compound; space group; method; remark; formation energy per atom [eV atom⁻¹]; experiment
WMo2; #63; HSE06; doubtful: it includes the strain energy of another functional's geometry; 0.0; -
Ti3VCN3; #160; PET-MAD-S 1.6 (machine-learned potential); -; -1.6; -
ordered Ga0.75Al0.25P0.75As0.25; #8; MS2; doubtful: it includes the strain energy of another functional's geometry; -0.5; -
CuAu-type copper gallium telluride; -; r2SCAN+D3(BJ); doubtful: it includes the strain energy of another functional's geometry; -0.3; CuGaTe2 (I-42d): formation enthalpy -168.2 kJ/mol
MnFe2Ge3; #65; HSE06; doubtful; 0.0; -
ordered BaSi0.5Ge0.5O3; #4; HSE06; -; -2.7; -
Ti2TaAl; #225; RPA@r2SCAN; -; -0.2; -
In2CuAu; Amm2; PET-MAD-S 1.6 (machine-learned potential); doubtful: it relaxed to a cell whose proportions differ from the given one's by over 8%; -0.1; -
Mn3PtP; P-4m2; GGA-PBEsol; -; 0.1; -
ordered CsLaS0.5Se1.5; #156; SevenNet-0+D3(BJ) (machine-learned potential); -; -1.9; -
Cu2In2Sn; #164; rSCAN; doubtful: it includes the strain energy of another functional's geometry; 0.1; -
KVBr5Cl; #44; SCAN; doubtful: it includes the strain energy of another functional's geometry; -1.2; -
LuGaO3; #74; LAK; doubtful: it includes the strain energy of another functional's geometry; -2.9; -
LaAgZnGa2; I-4m2; optB88-vdW; doubtful: it includes the strain energy of another functional's geometry; -0.5; -
Nb4Ru; #166; GGA-PBEsol; -; -0.2; -
Mg2HgN2; #12; r2SCAN+rVV10; -; -0.4; -